DFT results

At the r²SCAN level, Rb2KInBr4 (P2/m) shows a calculated energy band gap of 3.43 eV.
At the optB88-vdW level, ZnBa$_{2}$H$_{6}$ (P$\bar{3}$m1) ((0001) in-plane biaxial strain of +1.2%) shows a calculated energy band gap of 1.59 eV.
According to HSE06, Sr$_{3}$AsSb (Pmmn) has a calculated energy band gap of 1.43 eV.
Experiment gives CdO (Fm-3m) an optical gap of 2.3 eV (undoped). According to HSE06, wurtzite cadmium(II) oxide ((10$\bar{1}$0) in-plane biaxial strain of +1.5%) has a calculated energy band gap of 1.07 eV.
According to HSE06+D3(BJ), Sb$_{2}$Se$_{2}$Te (C2/m) has a calculated energy band gap of 0.44 eV.
According to rVV10, GeSn$_{2}$S$_{5}$Se (P3m1) has a calculated energy band gap of 0.32 eV.
At the GAM level, cubic double perovskite strontium aluminum tantalate shows a calculated energy band gap of 3.63 eV.
According to DSH, TiLiCsF$_{6}$ (P312) has a calculated energy band gap of 11.28 eV.